{"compound": "BAl3PSb3", "space_group": "R3m, #160", "method": "r2SCAN", "density of states within about 0.2 eV of the Fermi energy [states/eV per atom]": 0.081}
{"compound": "HgGaSe2", "space_group": "I4/mcm", "system": "at 6 GPa", "method": "HSE06", "density of states within about 0.2 eV of the Fermi energy [states/eV per atom]": 0.331}
{"compound": "LaAu2CuGa2", "space_group": "P-3m1, #164", "method": "LDA", "density of states within about 0.2 eV of the Fermi energy [states/eV per atom]": 0.547}
{"compound": "Ir5Ag", "space_group": "P4/mmm, #123", "method": "r2SCAN", "density of states within about 0.2 eV of the Fermi energy [states/eV per atom]": 0.860, "Hill-averaged shear modulus GH [GPa]": 145.6, "E_VRH [GPa]": 373.0, "elastic stiffness constant C11 [GPa]": 573.5, "elastic stiffness constant C12 [GPa]": 148.5, "elastic stiffness constant C13 [GPa]": 189.6}
{"compound": "Nb3CoNi2Si3", "space_group": "P3m1, #156", "system": "constrained to the Hf3CoNi2Si3 lattice", "method": "SG4", "remark": "doubtful: the average over energy may be far from the value at the Fermi level itself, and can even change the other way", "density of states within about 0.2 eV of the Fermi energy [states/eV per atom]": 0.582}
{"compound": "Y2Pt2In", "space_group": "P4/mbm, #127", "system": "ε_biax = +3% in the (001) plane", "method": "r2SCAN", "remark": "doubtful", "density of states within about 0.2 eV of the Fermi energy [states/eV per atom]": 0.453}
{"compound": "HfTe", "space_group": "P4/nmm", "system": "+1.2% biaxial strain in the (001) plane", "method": "LDA (VWN)", "density of states within about 0.2 eV of the Fermi energy [states/eV per atom]": 0.626, "Fermi velocity averaged over the Fermi surface [10⁵ m/s]": 3.172}
{"compound": "Ta2PdS6", "space_group": "C2/m", "system": "+1% biaxial strain in the (100) plane", "method": "N12", "density of states within about 0.2 eV of the Fermi energy [states/eV per atom]": 0.100}
{"compound": "ordered GaAs0.4Sb0.6", "space_group": "R3m, #160", "system": "+1.5% biaxial (0001) strain at constant perpendicular cell length", "method": "r2SCAN+D3(BJ)", "density of states within about 0.2 eV of the Fermi energy [states/eV per atom]": 0.028}
{"compound": "Ti3STe5", "space_group": "P3m1", "method": "HSE06+D3(BJ)", "density of states within about 0.2 eV of the Fermi energy [states/eV per atom]": 0.215}
{"compound": "ZrCo2Sb2", "space_group": "P-3m1, #164", "system": "pressure: 3 GPa", "method": "r2SCAN", "density of states within about 0.2 eV of the Fermi energy [states/eV per atom]": 0.684}
{"compound": "BaYFe4P4", "space_group": "P4/mmm, #123", "system": "pressure: 3 GPa", "method": "PBEsol+SOC", "density of states within about 0.2 eV of the Fermi energy [states/eV per atom]": 0.622}
{"compound": "Ni3Sn4", "space_group": "C2/m, #12", "method": "r2SCAN", "remark": "doubtful: the average over energy may be far from the value at the Fermi level itself, and can even change the other way", "density of states within about 0.2 eV of the Fermi energy [states/eV per atom]": 0.387}
{"compound": "Ba2NiAg3Si2", "space_group": "P3m1", "system": "on the lattice of Ba2NiCu3Si2", "method": "r2SCAN", "density of states within about 0.2 eV of the Fermi energy [states/eV per atom]": 0.423, "E_VRH [GPa]": 89.72, "elastic stiffness constant C13 [GPa]": 70.77, "elastic stiffness constant C33 [GPa]": 128.1, "elastic stiffness constant C44 [GPa]": 21.13}
{"compound": "Y4SnPTe2", "space_group": "P2/m", "method": "PBEsol+SOC", "density of states within about 0.2 eV of the Fermi energy [states/eV per atom]": 0.341}
{"compound": "ZrPt2S2Se4", "space_group": "P-3m1, #164", "method": "rev-vdW-DF2", "density of states within about 0.2 eV of the Fermi energy [states/eV per atom]": 0.162}
{"compound": "NbNi2", "space_group": "Immm, #71", "system": "+1.2% [001]/[100] shear strain", "method": "r2SCAN", "density of states within about 0.2 eV of the Fermi energy [states/eV per atom]": 0.701, "Fermi velocity averaged over the Fermi surface [10⁵ m/s]": 3.962, "energy relative to the unstrained structure [meV per atom]": 0.295, "shear stress [GPa]": 0.586}
{"compound": "Ga3Te4", "space_group": "C2/m, #12", "method": "SCAN", "density of states within about 0.2 eV of the Fermi energy [states/eV per atom]": 0.233}
{"compound": "B2 TaRu", "system": "pressure: 4.5 GPa", "method": "PBEsol", "density of states within about 0.2 eV of the Fermi energy [states/eV per atom]": 1.502, "Fermi velocity averaged over the Fermi surface [10⁵ m/s]": 3.555}
{"compound": "Ru2NiAl2", "space_group": "I4mm, #107", "system": "uniaxially strained by +2.4% along [001]", "method": "HSE06", "density of states within about 0.2 eV of the Fermi energy [states/eV per atom]": 0.493}
{"compound": "TaSn2", "space_group": "P6222", "method": "HSE06", "density of states within about 0.2 eV of the Fermi energy [states/eV per atom]": 0.408}
{"compound": "TaVNi6", "space_group": "Pmm2, #25", "system": "+3.6% biaxial (010) strain at constant perpendicular cell length", "method": "PBEsol", "density of states within about 0.2 eV of the Fermi energy [states/eV per atom]": 0.797, "energy relative to the unstrained structure [meV per atom]": 46.36, "⟨σ∥⟩ (tension positive) [GPa]": 16.69}
{"compound": "Ru2IrO6", "space_group": "P-3m1, #164", "system": "ε_biax = +0.8% in the (0001) plane", "method": "HSEsol+SOC", "density of states within about 0.2 eV of the Fermi energy [states/eV per atom]": 0.232}
{"compound": "Ti3Co5", "space_group": "Cmmm, #65", "system": "uniaxial ε_[001] = +1%, ε⊥ = 0", "method": "r2SCAN", "density of states within about 0.2 eV of the Fermi energy [states/eV per atom]": 0.565, "spin polarization near EF [%]": 4.67, "maximum local spin moment [μB]": 1.278}
{"compound": "B2 VRu", "space_group": "Pm-3m, #221", "system": "uniaxially strained by +2.4% along [111]", "method": "SCAN", "density of states within about 0.2 eV of the Fermi energy [states/eV per atom]": 1.510, "Fermi velocity averaged over the Fermi surface [10⁵ m/s]": 3.238, "energy relative to the unstrained structure [meV per atom]": 4.444, "uniaxial normal stress (compression negative) [GPa]": 6.118}
{"compound": "Mo2ReSSe5", "space_group": "Cm, #8", "system": "pressure: 2 GPa", "method": "OFR2", "density of states within about 0.2 eV of the Fermi energy [states/eV per atom]": 0.487}
{"compound": "InBi2Se4", "space_group": "R-3m, #166", "method": "optB88-vdW", "density of states within about 0.2 eV of the Fermi energy [states/eV per atom]": 0.612, "Hill-averaged shear modulus GH [GPa]": 15.62, "E_VRH [GPa]": 41.13, "elastic stiffness constant C11 [GPa]": 66.06, "elastic stiffness constant C12 [GPa]": 29.01, "elastic stiffness constant C13 [GPa]": 27.78}
{"compound": "NbNi", "space_group": "Pmma, #51", "method": "vdW-DF-C09", "density of states within about 0.2 eV of the Fermi energy [states/eV per atom]": 1.109, "Fermi velocity averaged over the Fermi surface [10⁵ m/s]": 2.954}
{"compound": "Ca8Co", "space_group": "Fm-3m, #225", "method": "r2SCAN+rVV10", "remark": "doubtful", "density of states within about 0.2 eV of the Fermi energy [states/eV per atom]": 0.749}
{"compound": "HfPt2Se4Te2", "space_group": "Cm", "system": "+2% biaxial strain in the (001) plane", "method": "rev-vdW-DF2", "density of states within about 0.2 eV of the Fermi energy [states/eV per atom]": 0.239, "energy relative to the unstrained structure [meV per atom]": 6.066, "⟨σ∥⟩ (tension positive) [GPa]": 2.108}
{"compound": "NiFe2Se4", "space_group": "C2/m, #12", "method": "PBEsol", "density of states within about 0.2 eV of the Fermi energy [states/eV per atom]": 0.779, "spin polarization near EF [%]": 6.55, "maximum local spin moment [μB]": 0.702}
{"compound": "TiPdSi", "space_group": "P4/nmm, #129", "method": "r2SCAN", "density of states within about 0.2 eV of the Fermi energy [states/eV per atom]": 0.757}